| Formula | Symmetry | Case | Functional | Remark | Result |
|---|---|---|---|---|---|
| Rb2SiH6 | Fm-3m | -2% biaxial strain in the (111) plane | PET-OMAD-S (machine-learned potential) | - | strain energy 1.320 meV per atom; avg. in-plane stress (+ = tension) -0.767 GPa |
| MoNbHf4N6 | Amm2, #38 | - | DFT-r2SCAN | - | volume per atom 11 Å^3/atom |
| Co10MoTa | R-3, #148 | - | SevenNet-l3i5 (machine-learned potential) | - | min. optical phonon freq. at Γ (imag. as negative) 58.37 1/cm |
| Ag6AsPO8 | R3, #146 | biaxially strained by -3% in the (10-10) plane | DFT-r2SCAN | - | strain energy 2.736 meV per atom; avg. in-plane stress (+ = tension) -0.792 GPa |
| Ti4Cr3 | I4/mmm, #139 | - | PET-OMat-S (machine-learned potential) | without LO-TO splitting | top zone-centre optical mode 310 1/cm |
| Zr3HfSn4S12 | Pm, #6 | - | DFT-PBEsol | - | computed min. direct gap 0.750 eV |
| Sr2TiSnO6 | Fm-3m | - | DFT-PBEsol | - | volume per atom 13 Å^3/atom |
| AlAg2PbSe4 | I222, #23 | - | DFT-r2SCAN | - | volume per atom 24 Å^3/atom |
| Lu4AgLi3Te8 | P-3m1, #164 | - | DFT-HSE06 | - | computed min. direct gap 1.598 eV; optical transition energy (median) 4.981 eV |
| Ge5SSe2Te2 | R-3m, #166 | at p = 2 GPa | DFT-r2SCAN | - | lattice parameter a 4.007 angstrom; unit cell dimension c 48.79 angstrom; crystallographic density Dx 5.937 g/cm^3; average nearest-neighbor distance ⟨dNN⟩ 2.809 angstrom; shortest Ge–neighbor distance in the first coordination shell 2.724 angstrom; longest Ge bond length in the first coordination shell 2.917 angstrom |
| MoSrS3 | Pm-3m, #221 | at p = 6 GPa | WC | - | electronic density of states near the Fermi level (within about 0.2 eV) 0.466 states/eV per atom |
| NaGeBi | P63mc, #186 | - | PET-OMat-S (machine-learned potential) | - | GH 10.74 GPa; Hill-averaged Young's modulus 27.87 GPa; C11 49.22 GPa; C12 16.35 GPa; C13 12.98 GPa; C33 30.07 GPa |